Simulation summary

TASK gives CsIn3O5 (Pnma) an excess of the minimum direct energy gap over Eg (DFT, TASK functional) of 0.14 eV. TASK predicts that uzonite (tetraarsenic pentasulfide) has an excess of the minimum direct energy gap over Eg (DFT, TASK functional) of 0.24 eV. TASK predicts that Ag2GeSeS2 (Cmc21) has an excess of the minimum direct energy gap over Eg (DFT, TASK functional) of 0.05 eV. TASK gives Sr3TiO5 (strontium titanium oxide) (I4/mcm, tetragonal) an excess of the minimum direct energy gap over Eg (DFT, TASK functional) of 0.02 eV.